Simulation summary

[HSE06 hybrid DFT] WTa2Mo6 [P-31m]: density of states N(E) averaged over approximately EF ± 0.2 eV = 0.362 states/eV per atom
[LDA (VWN)] Ti3C2 [No. 166]: density of states N(E) averaged over approximately EF ± 0.2 eV = 0.512 states/eV per atom
[DFT-LDA] fluorite-type cobalt disilicide [No. 225], uniaxially strained by -3% along [111]: density of states N(E) averaged over approximately EF ± 0.2 eV = 0.334 states/eV per atom, Fermi-surface average of vF = 7.473 10⁵ m/s, strain energy per atom = 9.915 meV/atom, axial stress under uniaxial loading (tensile positive) = -8.412 GPa
[r2SCAN meta-GGA] BaAgGa3 [No. 107], +2.4% (001) biaxial strain, out-of-plane dimension fixed: density of states N(E) averaged over approximately EF ± 0.2 eV = 0.417 states/eV per atom, strain energy per atom = 9.256 meV/atom, mean in-plane stress σ∥ (positive = tensile) = 2.526 GPa
[DFT (PBEsol)] Ti6NiAs2 [No. 189]: density of states N(E) averaged over approximately EF ± 0.2 eV = 0.794 states/eV per atom, modulus of rigidity (Hill average) = 86.65 GPa, E_VRH = 218.5 GPa, single-crystal elastic constant C11 = 271.6 GPa, single-crystal elastic constant C12 = 102.2 GPa, single-crystal elastic constant C13 = 103.1 GPa
[HSE06 hybrid DFT] IrSi2 [No. 225]: density of states N(E) averaged over approximately EF ± 0.2 eV = 0.268 states/eV per atom, Fermi-surface average of vF = 9.998 10⁵ m/s
[rSCAN] ZrAuAg2 [No. 139]: density of states N(E) averaged over approximately EF ± 0.2 eV = 0.581 states/eV per atom, Fermi-surface average of vF = 4.314 10⁵ m/s
[HISS] MgYScNi2 [I-4m2]: density of states N(E) averaged over approximately EF ± 0.2 eV = 0.535 states/eV per atom
[rMS-RPBEl] BaMg2PtAu [No. 107]: density of states N(E) averaged over approximately EF ± 0.2 eV = 0.423 states/eV per atom
[rSCAN] LaNi2Ge [No. 166] (remark: doubtful: the average over energy may be far from the value at the Fermi level itself, and can even change the other way): density of states N(E) averaged over approximately EF ± 0.2 eV = 0.669 states/eV per atom
[HSE06 hybrid DFT] AuAs [Cmcm]: density of states N(E) averaged over approximately EF ± 0.2 eV = 0.333 states/eV per atom, Fermi-surface average of vF = 6.921 10⁵ m/s
[BEEF-vdW] BaCaZn2Sn2 [No. 164]: density of states N(E) averaged over approximately EF ± 0.2 eV = 0.185 states/eV per atom
[DFT (PBEsol)] SrCdZn2Si2 [No. 164]: density of states N(E) averaged over approximately EF ± 0.2 eV = 0.230 states/eV per atom, modulus of rigidity (Hill average) = 15.05 GPa, E_VRH = 41.74 GPa, single-crystal elastic constant C11 = 136.4 GPa, single-crystal elastic constant C12 = 52.34 GPa, single-crystal elastic constant C13 = 39.15 GPa
[BLYP] Nb2Mn3Sn [R-3m], on the lattice of Nb2Mn3Ge: density of states N(E) averaged over approximately EF ± 0.2 eV = 1.036 states/eV per atom, spin polarization around the Fermi energy = 54.16 %, maximum site-projected spin moment = 1.225 μ_B
[BEEF-vdW] TiPtS2Se2 [No. 164], pressure: 6 GPa: density of states N(E) averaged over approximately EF ± 0.2 eV = 0.232 states/eV per atom
[DFT-LDA] TiFeCoSi [No. 216], +1.5% (001) biaxial strain, out-of-plane dimension fixed: density of states N(E) averaged over approximately EF ± 0.2 eV = 0.640 states/eV per atom, Fermi-surface average of vF = 1.881 10⁵ m/s
[TPSS] CsCl-type cadmium oxide: density of states N(E) averaged over approximately EF ± 0.2 eV = 0.303 states/eV per atom, Fermi-surface average of vF = 1.516 10⁵ m/s
[LDA+SOC] HfSnS2Te2 [No. 156]: density of states N(E) averaged over approximately EF ± 0.2 eV = 0.219 states/eV per atom
[r2SCAN+D3(BJ)-ATM] Ta2TiW3 [No. 65]: density of states N(E) averaged over approximately EF ± 0.2 eV = 1.002 states/eV per atom
[HSE06 hybrid DFT] CaZnAgSi2 [I-4m2]: density of states N(E) averaged over approximately EF ± 0.2 eV = 0.157 states/eV per atom
[r2SCAN+rVV10] ZrAl2Ge [No. 139]: density of states N(E) averaged over approximately EF ± 0.2 eV = 0.377 states/eV per atom, Fermi-surface average of vF = 5.393 10⁵ m/s
[DFT-LDA] Ta2Pt3 [No. 139]: density of states N(E) averaged over approximately EF ± 0.2 eV = 0.554 states/eV per atom
[TM] WTa3C4 [Amm2]: density of states N(E) averaged over approximately EF ± 0.2 eV = 0.471 states/eV per atom
[optPBE-vdW] ScZrRuCo [No. 99], +2.4% (100) biaxial strain, out-of-plane dimension fixed: density of states N(E) averaged over approximately EF ± 0.2 eV = 0.461 states/eV per atom, Fermi-surface average of vF = 3.207 10⁵ m/s, strain energy per atom = 19.35 meV/atom, mean in-plane stress σ∥ (positive = tensile) = 7.594 GPa
[PBEsol+SOC] Mg3Sc4Al [No. 123]: density of states N(E) averaged over approximately EF ± 0.2 eV = 0.998 states/eV per atom
[HSEsol] LiO8 [No. 5], under biaxial strain of -0.8% in the (001) plane (remark: doubtful: the k-mesh, or the interpolation on it, may be too coarse): density of states N(E) averaged over approximately EF ± 0.2 eV = 0.193 states/eV per atom
[PBEsol+D3] CrB-type CaSi [Cmcm], -2% uniaxial strain along [100]: density of states N(E) averaged over approximately EF ± 0.2 eV = 0.481 states/eV per atom, Fermi-surface average of vF = 3.851 10⁵ m/s, strain energy per atom = 2.699 meV/atom, axial stress under uniaxial loading (tensile positive) = -1.800 GPa
[DFT (PBEsol)] tetragonal YC2 [I4/mmm], +2% uniaxial strain along [110]: density of states N(E) averaged over approximately EF ± 0.2 eV = 0.254 states/eV per atom, Fermi-surface average of vF = 9.303 10⁵ m/s, strain energy per atom = 3.433 meV/atom, axial stress under uniaxial loading (tensile positive) = 3.979 GPa
[vdW-DF2] Ru2GaP [No. 123], at the lattice parameters of Ru2AlP: density of states N(E) averaged over approximately EF ± 0.2 eV = 0.252 states/eV per atom, Fermi-surface average of vF = 6.946 10⁵ m/s
[WC] Y2Cu2Te [No. 187]: density of states N(E) averaged over approximately EF ± 0.2 eV = 0.626 states/eV per atom
[rVV10] 2Ha-tantalum diselenide, uniaxially strained by +0.8% along [1-100]: density of states N(E) averaged over approximately EF ± 0.2 eV = 0.869 states/eV per atom, strain energy per atom = 0.567 meV/atom, axial stress under uniaxial loading (tensile positive) = 0.990 GPa
[HSE06 hybrid DFT] HfTaZnGa [I-4m2]: density of states N(E) averaged over approximately EF ± 0.2 eV = 0.437 states/eV per atom, Fermi-surface average of vF = 5.637 10⁵ m/s